MgO, (110) surface, film thickness 14.9 Å by r2SCAN meta-GGA → ⟨d$_{NN}$⟩ 2.057 angstrom, slab thickness d between the centres of the outermost atoms 13.28 angstrom, shortest interatomic distance d$_{min}$ 1.999 angstrom